Calculated properties

Q: What does PBE give for SnHfPb2O6 in Pmm2, no. 25?
A: The calculated minimum direct band gap is 2.738 eV.